Compound; Symmetry; System; Method; Remark; Result
tetragonal CaPd2Ge2; I4/mmm; -; DFT-r2SCAN; -; "plasma energy (a) 5.3 eV; plasma energy (c) 5.8 eV"
rhombohedral MgMnSc4S8; R3m; -; DFT-r2SCAN; -; isochoric specific heat at 298 K 0.610 J/(g K)
tetragonal Ca2GeB2O7; P-421m; free holes; HSE06 + SOC; The holes are so heavy that they may hop rather than move in bands, which the calculation assumes; "Seebeck coefficient at 300 K (doping 1e+18 per cm³) 804 μV/K; Seebeck coefficient at 300 K (doping 1e+19 per cm³) 605 μV/K; Seebeck coefficient at 300 K (doping 1e+20 per cm³) 407 μV/K; Seebeck coefficient at 300 K (doping 1e+21 per cm³) 211 μV/K"
CuZrTiO5; P212121; -; DFT-r2SCAN; -; "mean on site force constant (Cu) 210 N/m; mean on site force constant (Zr) 282 N/m; mean on site force constant (Ti) 401 N/m; mean on site force constant (O) 214 N/m"
monoclinic Ba2FeO4; P21/c; -; r2SCAN+U; -; "nearest neighbours (Fe–O) 1.78 Å; nearest neighbours (Ba–O) 2.63 Å"
Cs4IrO4; C2/m; -; r2SCAN and HSE06; -; static dielectric constant 9.8
MnIn(BO3)2; P-1; at 300 K; r2SCAN+U; -; "median free path (heat carriers) 45 nm; median speed (heat carriers) 3.5 km/s; median lifetime (heat carriers) 11 ps"
orthorhombic Y2GeTaN5; Cmc21; electrons as charge carriers; r2SCAN + SOC; The undoped crystal's own electrons and holes change the coefficient by 10 μV/K or more up to 10¹⁹ per cm³ at 900 K, and the second set's often at heavier doping and lower temperature too. Those values hang on the gap, and on giving electrons and holes the same relaxation time. r2SCAN usually makes a gap too narrow. HSE06 gives these bands a gap of 1.14 eV; "Seebeck coefficient at 900 K (doping 1e+18 per cm³) -288 μV/K; Seebeck coefficient at 900 K (doping 1e+19 per cm³) -352 μV/K; Seebeck coefficient at 900 K (doping 1e+20 per cm³) -184 μV/K"
tetragonal ThNiSi; I41md; -; PBEsol + SOC; -; "electron phonon coupling lambda 0.64; three lowest branches share of lambda 31 %; superconducting temperature 2.6 K; superconducting temperature anisotropic 2.7 K; superconducting temperature by McMillan's formula 3.0 K; superconducting temperature by Allen and Dynes formula 3.0 K"
hexagonal Ba3MgRh2O9; P63/mmc; -; DFT-r2SCAN; -; "rms displacement along one axis at 0 K (Ba) 0.037 Å; rms displacement along one axis at 0 K (Mg) 0.050 Å; rms displacement along one axis at 0 K (Rh) 0.030 Å; rms displacement along one axis at 0 K (O) 0.059 Å"
orthorhombic CaSn2O3; Pnma; -; r2SCAN+rVV10; -; "highest mode slope 6.2 cm-1/GPa; highest mode Gruneisen parameter 0.27; least Gruneisen parameter of modes from 50 cm-1 -0.08; bulk modulus 29 GPa"
wurtz-kesterite Ag2FeSiS4; -; evaluated at temperature T = 300 K; DFT-r2SCAN; -; "median free path (heat carriers) 25 nm; median speed (heat carriers) 1.7 km/s; median lifetime (heat carriers) 15 ps"
orthorhombic CaMgGe; Pnma; evaluated at temperature T = 600 K; DFT-r2SCAN; -; "lattice thermal conductivity within one 100 nm grain (a) 1.9 W/(m K); lattice thermal conductivity within one 100 nm grain (b) 2.0 W/(m K); lattice thermal conductivity within one 100 nm grain (c) 1.9 W/(m K)"
Ba6N2Te3; R-3c; at 300 K; r2SCAN+rVV10; -; "median free path (heat carriers) 13 nm; median speed (heat carriers) 1.9 km/s; median lifetime (heat carriers) 7.1 ps"
tetragonal Hf2TiPt4Sb4; I-42m; -; DFT-r2SCAN; -; "rms displacement along one axis at 0 K (Hf) 0.028 Å; rms displacement along one axis at 0 K (Ti) 0.040 Å; rms displacement along one axis at 0 K (Pt) 0.029 Å; rms displacement along one axis at 0 K (Sb) 0.033 Å"
inverse spinel Zn2SnO4; Imma; at 600 K; DFT-r2SCAN; -; "cubic forces at classical thermal displacements percent of harmonic 23; four phonon percent of heat carrying phonons scattering 13; tunnelling percent of conductivity 10"
rhombohedral SrBi2Se4; R-3m; evaluated at temperature T = 600 K; r2SCAN+rVV10; -; "frequency below which heat is carried in 100 nm grains (50%) 39 cm-1; frequency below which heat is carried in 100 nm grains (90%) 119 cm-1"
V(BF4)2; C2/m; -; r2SCAN+U+rVV10 and HSE06; -; "electronic permittivity 1.92; ionic permittivity 1.46; refractive index 1.39; birefringence 0.058; reflectance below the gap 0.026; electronic polarisability 7.08 Å³ per formula unit"
Sr5NbN5; Pbcm; at 300 K; DFT-r2SCAN; -; "frequency below which heat is carried in 100 nm grains (50%) 57 cm-1; frequency below which heat is carried in 100 nm grains (90%) 158 cm-1"
rhombohedral Cu3TaTe3Se; R3m; -; r2SCAN+rVV10; -; "energy above hull 2 meV/atom; cohesive energy 4.23 eV/atom; density 6.96 g/cm³; formation energy with spin-orbit coupling -0.356 eV/atom"
kotoite (trimagnesium diborate); -; electrons as charge carriers; r2SCAN + SOC; -; "Seebeck coefficient at 900 K (doping 1e+18 per cm³) -537 μV/K; Seebeck coefficient at 900 K (doping 1e+19 per cm³) -340 μV/K; Seebeck coefficient at 900 K (doping 1e+20 per cm³) -158 μV/K"
monoclinic YCo3O6; C2/m; electrons as charge carriers; r2SCAN+U + SOC; -; "Seebeck coefficient at 300 K (doping 1e+18 per cm³) -683 μV/K; Seebeck coefficient at 300 K (doping 1e+19 per cm³) -485 μV/K; Seebeck coefficient at 300 K (doping 1e+20 per cm³) -291 μV/K; Seebeck coefficient at 300 K (doping 1e+21 per cm³) -125 μV/K"
orthorhombic scandium orthotantalate; Pnc2; -; DFT-r2SCAN; -; "strongest Raman line 287 cm-1; strongest Raman line percent of area 12; strongest Raman line efficiency 120 ×10⁻⁹ per cm per sr; total Raman efficiency 1000 ×10⁻⁹ per cm per sr; mean electronic permittivity 4.73"
rutile magnesium difluoride; -; -; DFT-r2SCAN; -; "mean phonon frequency (Mg) 350 cm-1; mean phonon frequency (F) 315 cm-1"
tetragonal potassium magnesium trichloride; P4/mbm; free holes; r2SCAN + SOC; -; "Seebeck coefficient at 900 K (doping 1e+18 per cm³) 802 μV/K; Seebeck coefficient at 900 K (doping 1e+19 per cm³) 604 μV/K; Seebeck coefficient at 900 K (doping 1e+20 per cm³) 406 μV/K; Seebeck coefficient at 900 K (doping 1e+21 per cm³) 213 μV/K"
hexagonal TmAgSn; P63mc; -; r2SCAN + SOC; The undoped crystal's own electrons and holes change the coefficient by 10 μV/K or more up to 10²⁰ per cm³ at 300 K, up to 10²¹ at 600 K and up to 10²¹ at 900 K, and the second set's often at heavier doping and lower temperature too. Those values, of which some even have their sign reversed, hang on the overlap, and on giving electrons and holes the same relaxation time. r2SCAN can close a real gap. In the DFT code and without spin-orbit coupling, HSE06 gives these bands no gap; "undoped Seebeck coefficient (300 K) -14 μV/K; undoped Seebeck coefficient (600 K) -25 μV/K; undoped Seebeck coefficient (900 K) -31 μV/K"
monoclinic Zn2Pt3O8; C2/m; -; DFT-r2SCAN; -; mean longitudinal polar phonon 46 meV
hexagonal YbMgGa4; P-6m2; -; HSE06 + SOC; -; "undoped conductivity over relaxation time (300 K) 290 ×10¹⁸ per Ω m s; undoped conductivity over relaxation time (600 K) 290 ×10¹⁸ per Ω m s; undoped conductivity over relaxation time (900 K) 290 ×10¹⁸ per Ω m s"
tetragonal AgHg2AlTe4; I-42m; -; r2SCAN+rVV10; -; "rms displacement at 298 K (Te, c) 0.140 Å; rms displacement at 298 K (Te, perpendicular to c) 0.140 Å"
rhombohedral Ag6GeF12; R-3; -; DFT-r2SCAN; -; "mean on site force constant (Ag) 97 N/m; mean on site force constant (Ge) 538 N/m; mean on site force constant (F) 93 N/m"
orthorhombic cadmium(II) chromate; Cmcm; free holes; HSE06 + SOC; -; "highest power factor over relaxation time (300 K) 6.4 ×10¹⁰ W/(m K² s); highest power factor over relaxation time (600 K) 21 ×10¹⁰ W/(m K² s); highest power factor over relaxation time (900 K) 34 ×10¹⁰ W/(m K² s)"
rhombohedral BaZn3V2O8(OH)2; R-3m; free holes; HSE06 + SOC; -; "Seebeck coefficient at 900 K (doping 1e+18 per cm³) 806 μV/K; Seebeck coefficient at 900 K (doping 1e+19 per cm³) 608 μV/K; Seebeck coefficient at 900 K (doping 1e+20 per cm³) 410 μV/K; Seebeck coefficient at 900 K (doping 1e+21 per cm³) 214 μV/K"